First-principles data

Rb<sub>5</sub>KF<sub>6</sub> [C2/m] was studied in r2SCAN with spin–orbit coupling, where its spin splitting of the valence band equals 0.00 meV, its linear-in-k valence-band spin-splitting parameter equals 0.00 eV Å, its conduction-band spin splitting equals 0.00 meV and its linear spin-splitting coefficient of the conduction band equals 0.00 eV Å.
BaLa<sub>2</sub>Mn<sub>2</sub>O<sub>7</sub> [I4/mmm] was studied in r2SCAN+U, where its Fermi-level DOS projected onto Ba 5d orbitals (per eV per Ba atom) equals 0.002, its Fermi-level DOS projected onto La 5d orbitals (per eV per La atom) equals 0.006, its Fermi-level DOS projected onto La 4f orbitals (per eV per La atom) equals 0.003, its Fermi-level DOS projected onto Mn 3d orbitals (per eV per Mn atom) equals 0.23 and its Fermi-level DOS projected onto O 2p orbitals (per eV per O atom) equals 0.060.